Calculated properties

We ran CCSD(T)//ωB97X-D3(BJ) on the gas-phase dissociative ionization e⁻ + HNEt2 → CH3CH2NHCH2CH2 + H⁺ + 2 e⁻ (parent molecule: diethylamine) and found that its thermochemical threshold at 0 K is 17.91 eV.
When the gas-phase dissociative ionization e⁻ + AlMeEt → AlEt⁺ + CH3 + 2 e⁻ is calculated with r2SCAN-D4//ωB97X-D3(BJ) (remark: not checked against measurements), the thermochemical threshold at 0 K is 9.30 eV.
When dissociative ionization of gaseous TiOCl$_2$ into TiCl$_2$ + O⁺ + 2 e⁻ by electron impact is calculated with CCSD(T)//ωB97X-D3(BJ) (remark: not checked against measurements; a large triples correction), the thermochemical threshold at 0 K is 20.35 eV.
We ran CCSD(T)//ωB97X-D3(BJ) on the gas-phase dissociative electron attachment e⁻ + NBr2 → NBr⁻ (as loosely held pieces) + Br (remark: not checked against measurements) and found that its thermochemical threshold at 0 K is 0.20 eV.
We ran ωB97M-V//ωB97X-D3(BJ) on the gas-phase reaction e + CrO → Cr⁺ + O + 2e (remark: not checked against measurements; unsure, as CCSD(T) disagrees) and found that its thermochemical threshold at 0 K is 10.98 eV.
When the gas-phase dissociative ionization e⁻ + Zr(NMe2)2(OH)2 → Zr(NMe2)2(OH) + OH⁺ + 2 e⁻ is calculated with B2GP-PLYP-D3(BJ)//ωB97X-D3(BJ) (remark: not checked against measurements), the thermochemical threshold at 0 K is 18.37 eV.
When the gas-phase dissociative ionization e⁻ + GeHFCl2 → GeFCl2 + H⁺ + 2 e⁻ is calculated with CCSD(T)//ωB97X-D3(BJ) (remark: not checked against measurements), the thermochemical threshold at 0 K is 17.10 eV.
We ran ωB97M-V//ωB97X-D3(BJ) on the gas-phase dissociative ionization e⁻ + CF3CHFCHF2 → CHF2CFCF3 + H⁺ + 2 e⁻ (parent molecule: 1,1,1,2,3,3-hexafluoropropane) and found that its thermochemical threshold at 0 K is 17.74 eV.
When the gas-phase dissociative electron attachment e⁻ + La(iPrCp)2 → La(iPrCp) + iPrCp⁻ is calculated with B2GP-PLYP-D3(BJ)//ωB97X-D3(BJ) (remark: not checked against measurements; a ground state's spin is unsure), the thermochemical threshold at 0 K is 2.70 eV.
We ran ωB97M-V//ωB97X-D3(BJ) on the gas-phase dissociative electron attachment e⁻ + Nb(NtBu)Cl2 → NbCl2 + NtBu⁻ (remark: not checked against measurements) and found that its thermochemical threshold at 0 K is 4.98 eV.
When the gas-phase dissociative electron attachment e⁻ + C2F5Cl → CF3CFCl⁻ + F (parent molecule: chloropentafluoroethane) is calculated with ωB97M-V//ωB97X-D3(BJ) (remark: not checked against measurements), the thermochemical threshold at 0 K is 2.89 eV.
We ran r2SCAN-D4//ωB97X-D3(BJ) on the gas-phase dissociative ionization e⁻ + SnH3(OSiMe3) → SnH3⁺ + OSiMe3 + 2 e⁻ (remark: not checked against measurements) and found that its thermochemical threshold at 0 K is 11.56 eV.